- F4̄3m AlSb(100)/F4̄3m CdSe(100), fit 3: r²SCAN+rVV10 (remark: this method missed its lab check) E_c(AlSb) - E_c(CdSe) 1.15 eV
- F-43m GaP(110) on P42/m PdS(110): r²SCAN+rVV10 ideal work of separation (W_sep) 0.96 J/m², shortest interfacial contact distance 2.11 Å, dipole-induced potential shift at the interface -0.71 eV
- P4/mmm MnPt(001) on P21/m HfTe3(001): r²SCAN+rVV10 ideal work of separation (W_sep) 1.61 J/m², shortest interfacial contact distance 2.69 Å, interfacial contact potential -0.28 eV
- Cmcm HfGe₂(010)/Fm3̄m ZrO₂(110) Schottky contact: r²SCAN+rVV10 with HSE06 band edges (remark: this method failed a lab check: a barrier's change between two metals on one substrate) Schottky barrier height for electrons 0.69 eV, Schottky barrier height for holes 4.30 eV
- P6₃mc ZnO(112̄0) with a Fm3̄m Ar(110) overlayer: r²SCAN+rVV10 ideal work of separation (W_sep) 0.15 J/m², shortest interfacial contact distance 2.89 Å, dipole-induced potential shift at the interface -0.68 eV
- Pm-3m ZrRu(100) on P21/m TiS3(001): r²SCAN+rVV10 with HSE06 band edges (remark: this method failed a lab check: a barrier's change between two metals on one substrate) Schottky barrier height for electrons -0.02 eV, Schottky barrier height for holes 1.11 eV
- F-43m HoNiSb(100) on Cmcm InBr(010): r²SCAN+rVV10 with HSE06 band edges (remark: 4f levels left out) E_v(HoNiSb) - E_v(InBr) 0.12 eV, E_c(HoNiSb) - E_c(InBr) -0.77 eV
- AgBiP₂Se₆ bilayer: r²SCAN+rVV10 (remark: this method failed a lab check: work of separation) work of adhesion (W_ad) 0.261 J/m²
- I4₁/amd CaCrO₄(100)/P3̄m1 CaZn₂P₂(0001): r²SCAN+rVV10 with HSE06 band edges E_v(CaCrO₄) - E_v(CaZn₂P₂) -3.29 eV, E_c(CaCrO₄) - E_c(CaZn₂P₂) -1.23 eV
- Fm-3m Mg2Ge(110) on Pnma Sr2Si(100): r²SCAN+rVV10 with HSE06 band edges E_v(Mg₂Ge) - E_v(Sr₂Si) -0.11 eV, E_c(Mg₂Ge) - E_c(Sr₂Si) -0.48 eV
- Pnma BaCO₃(101) with a P2₁/m HfSe₃(001) overlayer: r²SCAN+rVV10 ideal work of separation (W_sep) 0.26 J/m², shortest interfacial contact distance 3.30 Å, dipole-induced potential shift at the interface 0.14 eV
- Pm3̄m ZrRh₃(110)/Cm ScAl₃N₄(010) [wurtzite (11-20)] Schottky contact: r²SCAN+rVV10 with HSE06 band edges (remark: this method failed a lab check: a barrier's change between two metals on one substrate) Schottky barrier height for electrons 2.57 eV, Schottky barrier height for holes 2.47 eV